r2SCAN+rVV10 run on Pb4At7I (Cm) finished: hole eff. mass (directional harmonic avg.) = 0.595 m_e, Hill shear modulus = 7.01 GPa, VRH-averaged elastic modulus E = 18.18 GPa, enthalpy of mixing ΔH_mix from the P63mc end members PbAt2 and PbI2 = 0.297 meV/atom, Hill-averaged Poisson ratio = 0.297
r2SCAN run on Rb2GeClBr3 (Immm) finished: hole eff. mass (directional harmonic avg.) = 0.169 m_e
rev-vdW-DF2 run on Bi6SeS5Te3 (Cm) finished: hole eff. mass (directional harmonic avg.) = 0.501 m_e, enthalpy of mixing ΔH_mix from the R3m end members Bi2Se2Te and Bi2S2Te = -1.979 meV/atom
TASK run on MnPt2O6 (P-31m) finished: hole eff. mass (directional harmonic avg.) = 2.325 m_e, largest on-site spin moment = 3.283 μB
HSE06 run on Be3HgMgZnTe6 (Cm) finished: hole eff. mass (directional harmonic avg.) = 0.432 m_e, enthalpy of mixing ΔH_mix from the P3m1 end members Be3HgZn2Te6 and Be3HgMg2Te6 = 2.818 meV/atom
PBEsol run on Ca4H6BrCl (C2/m) finished: hole eff. mass (directional harmonic avg.) = 0.199 m_e, Hill shear modulus = 30.71 GPa, VRH-averaged elastic modulus E = 75.69 GPa, maximum zone-centre vibrational frequency of the computational cell = 1124 cm⁻¹, enthalpy of mixing ΔH_mix from the P-3m1 end members Ca2H3Br and Ca2H3Cl = 2.794 meV/atom, Hill-averaged Poisson ratio = 0.232
PBEsol run on GaAlNSb (Cc) (remark: doubtful) finished: hole eff. mass (directional harmonic avg.) = 1.476 m_e
r2SCAN run on Cs2MgBr2Cl2 (I4/mmm) finished: hole eff. mass (directional harmonic avg.) = 1.951 m_e, Hill shear modulus = 8.17 GPa, VRH-averaged elastic modulus E = 21.49 GPa, C11 = 36.24 GPa, C12 = 15.94 GPa, C13 = 9.33 GPa